When an In atom (bonded to 4 O; 3.90 Å from the defect) at interstitial H (charge -1; as H on metal; nearest metals Ga at 1.6 Å, Zn at 2.1 Å, Ga at 3.2 Å, Zn at 3.4 Å and In at 3.7 Å) in underdense amorphous InGaZnO4 of density 4.75 g/cm³ is calculated with DFT (r2SCAN) (remark: not checked against measurements; a learned potential made the glass; usually not the lowest form at this charge; without the cell's charged background, about 0.2 eV higher per unit of positive charge; with the core hole its sign may differ), the initial-state In 1s core-level shift (CLS) from the mean In binding energy in the defect-free film is -0.07 eV and the initial-state In 1s core-level binding energy shift relative to the same atom in the defect-free structure is -0.12 eV.